- the reaction Mo((CH3)3CN)2Cl2(g) + 2/3 BH3(g) → Mo(s) + 2 CH3C(CH2)CH3(g) + 2/3 BCl3(g) + 2 H2(g) + N2(g): rev-vdW-DF2 (remark: this method missed its lab check, putting depositions too far uphill) electronic energy of reaction 1.33 eV, reaction Gibbs energy at 200 °C with all gaseous species at partial pressures of 1 bar -1.84 eV, reaction Gibbs energy at 300 °C with all gaseous species at partial pressures of 1 bar -2.41 eV, reaction Gibbs energy at 400 °C with all gaseous species at partial pressures of 1 bar -2.97 eV
- decomposition of Ru(PF3)5(g) into Ru(s) and 5 PF3(g): rev-vdW-DF2 (remark: this method missed its lab check, putting depositions too far uphill) electronic energy of reaction 2.30 eV, reaction Gibbs energy at 200 °C with all gaseous species at partial pressures of 1 bar -1.16 eV, reaction Gibbs energy at 300 °C with all gaseous species at partial pressures of 1 bar -1.81 eV, reaction Gibbs energy at 400 °C with all gaseous species at partial pressures of 1 bar -2.45 eV